{"compound": "Na3AsS4", "space_group": "I-43m", "method": "HSE06@PBE", "calculated band-gap energy [eV]": 2.52}
{"compound": "ordered AlP₀.₅As₀.₅", "space_group": "Cm, No. 8", "system": "neutral vacancy on the As sublattice, under -3.6% of biaxial strain in the (11-20) plane ({110} on the underlying cubic axes), 36-atom cell", "method": "DFT-LDA", "remark": "doubtful", "total magnetic moment per cell [Bohr magnetons]": 0.030, "largest local magnetic moment (spin contribution) [Bohr magnetons]": 0.006}
{"compound": "4H-zinc(II) sulfide(11-20)", "system": "3.8 Å film", "method": "HSE06@PBE", "E_vac − E_CBM [eV]": 2.96, "expt.": "ZnS (cubic, F-43m): electron affinity = 3.9 eV (298 K)"}
{"compound": "SnGeSi2O8", "space_group": "Cmmm", "system": "Bi substituting for Ge, 1 in 4", "method": "revPBE", "largest local magnetic moment (spin contribution) [Bohr magnetons]": 0.205}
{"compound": "Ir₄ZnAlB₄(110)", "space_group": "C2/m, No. 12", "system": "8.5 Å film", "method": "DFT (PBEsol)", "workfunction [eV]": 4.90}
{"compound": "Al₃PAs₂", "space_group": "Imm2, No. 44", "system": "neutral As antisite on the P site, 30-atom cell, from the pure elements", "method": "MACE-MPA-0 (machine-learned potential)", "E_form [eV]": 0.34}
{"compound": "tetragonal tungsten disilicide", "space_group": "I4/mmm, No. 139", "system": "Ga replacing Si, under -0.5% of biaxial strain in the (001) plane, 25% Ga", "method": "RPBE", "average DOS within approximately ±0.4 eV of the Fermi level [states/eV per atom]": 0.283}
{"compound": "LiNbS₃(11-20)", "space_group": "R3c, No. 161", "system": "6.3 Å film", "method": "DFT (PBE)", "ionization energy [eV]": 6.11}
{"compound": "3C-silicon carbide(110)", "system": "4.6 Å film, hydrogen-capped", "method": "PBE0@PBE", "ionization energy [eV]": 6.24}
{"compound": "ordered Cd₀.₇₅Hg₀.₂₅S₀.₂₅Te₀.₇₅", "space_group": "P3m1, No. 156", "method": "SevenNet-0 (machine-learned potential)", "bulk modulus K [GPa]": 35}
{"compound": "Au₅CuSn₆(10-10)", "space_group": "P-3m1, No. 164", "system": "7.5 Å film", "method": "r2SCAN meta-GGA", "remark": "doubtful: it includes the strain energy of another functional's geometry", "γ_surf [J/m²]": 0.71}
{"compound": "W₂AlSi₃(110)", "space_group": "P4mm, No. 99", "system": "9.1 Å film", "method": "DFT (PBE)", "⟨d_NN⟩ [Å]": 2.583, "film thickness (nucleus to nucleus) [Å]": 6.976, "shortest nearest-neighbor distance [Å]": 2.511}